{"formula": "Sc2NBr", "sg": "P63/mmc", "case": "partner: Mg(0001)", "xc": "GGA-PBEsol", "PBEsol work of adhesion Wad of the interface with Mg(0001) [J/m2]": 2.20}
{"formula": "Lu2CBr", "sg": "P63/mmc", "case": "partner: Mg(0001)", "xc": "GGA-PBEsol", "PBEsol work of adhesion Wad of the interface with Mg(0001) [J/m2]": 1.68}